According to GGA-PBEsol, the Σ7 (321)[-111] symmetric tilt grain boundary in fcc Al (pulled along its normal at 0 K with the lateral lattice held, 52-site bicrystal 4.9 Å across at its narrowest with boundaries 14 Å apart, 450 eV cutoff, strain counted from the clean bicrystal's length, tension positive) (remark: not fully relaxed) has a normal stress (at 19.5% strain) of 6.3 GPa and a normal stress (at 21% strain) of 6.5 GPa. According to HSE06 on r²SCAN geometries, an O atom (bonded to 1 In and 2 Zn; 2.93 Å from the defect) at interstitial H (charge -1; as a hydroxyl; nearest metals Zn at 2.2 Å, In at 2.4 Å, In at 2.6 Å, In at 2.7 Å and Ga at 3.0 Å) in amorphous In-Ga-Zn-O (In:Ga:Zn = 3:1:2) (remark: such values missed their lab check; a learned potential made the glass; metals trap two of the electrons, and in HSE06 such forms are almost never as stable as charge +1) has a quadrupole coupling C_Q of ¹⁷O of 2.62 MHz. At the GGA-PBEsol level, atomic site-swapping disorder in molybdenum silicide Mo₅Si₃ (I4/mcm, no. 140) (long-range order parameter 0.76, where 1 is ordered and 0 random) shows a shortest distance from Si to the nearest Si of 2.33 Å, a shortest distance from Si to the nearest Mo of 2.39 Å and a shortest distance from Mo to the nearest Mo of 2.38 Å. According to rev-vdW-DF2//r²SCAN+rVV10, the reaction Zn(C2H5)2(g) + NH2* → NH(ZnC2H5)* + C2H6(g) (exchange with a surface group; the two bonds swap partners) at a surface Ga atom on otherwise clean (101̄0)-oriented GaN surface (a neighbouring N bears H, 1.32 nm² cell) (remark: not checked against measurements; a barrierless path may exist; a higher saddle may lie on the way; the saddle covers only a later part of the step) has an activation barrier (from the start of the path) of 1.37 eV, a transition-state energy (relative to the separated reactants) of -1.27 eV and a reverse barrier (from the adsorbed products) of 0.44 eV. At the r²SCAN+rVV10 level, the reaction N-H* + SiH2(NEt2)2 → N-SiH2(NEt2)* + HNEt2 (SiH2(NEt2)2 = bis(diethylamino)silane) on amorphous Si3N4 with 4.3 NH2 and 4.3 NH per nm² (2.33 nm² cell) (remark: one patch of a glass that a learned potential made; the slab has a lower form) shows a H-N distance at the transition state (a bond that the reaction forms) of 1.34 Å, a Si-N distance at the transition state (a bond that the reaction forms) of 1.91 Å, a N-H distance at the transition state (a bond that the reaction breaks) of 1.31 Å, a Si-N distance at the transition state (a bond that the reaction breaks) of 1.91 Å, a lower bound on the transition state's imaginary frequency of 1369 cm-1 and a zero-point correction to the transition-state energy (relative to the separated reactants) of -0.03 eV. At the PBEsol on r²SCAN geometries level, Si at an Ta site in a-Ta₄N (mean over sites) (remark: not checked against measurements; a learned potential made the glass; sites were chosen for an easy hop of the host's atom) shows a binding energy to a neighbouring Ta vacancy (positive if they attract) of -0.06 eV, a barrier to hop into a neighbouring Ta vacancy of 0.74 eV and an activation energy of the vacancy hop relative to Ta's own (barrier difference less binding) of 0.16 eV. According to r²SCAN+rVV10//rev-vdW-DF2, the reaction Ir(MeCp)(chd)* → Ir(cyclo[CH2CHCHCHCHCH])(MeCp)* + H* on Ir(111) (chd: 1,3-cyclohexadiene) (remark: the same calculation in rev-vdW-DF2 missed its lab check) has an activation barrier from the adsorbed reactant of 0.63 eV and an energy of the transition state relative to the gas-phase reactant of -0.94 eV. At the PBE0-D3(BJ)//ωB97X-D3(BJ) level, the gas-phase dissociation InH(NMe2)2 → InH(NMe2) + NMe2 (remark: not checked against measurements) shows a bond dissociation energy at 0 K of 2.33 eV.